DFT results

With GGA-PBE, we obtain for monoclinic InAlNa$_2$Si$_4$O$_{12}$ in C2 (+2.4% (001) biaxial strain, out-of-plane dimension fixed) a mean distance to the closest neighbouring atom of 1.756 Å, a shortest Si–neighbor distance in the first coordination shell of 1.607 Å and a first-shell Si bond distance (max.) of 1.675 Å.
With GGA-PBEsol, we obtain for orthorhombic Sn$_2$Ag$_3$Ni$_3$ in Amm2 ((001) plane strained biaxially by -2%) a density of states within about 0.2 eV of the Fermi energy of 0.576 states/eV per atom, a strain energy per atom of 4.912 meV/atom and a mean biaxial stress (tension positive) of -2.439 GPa.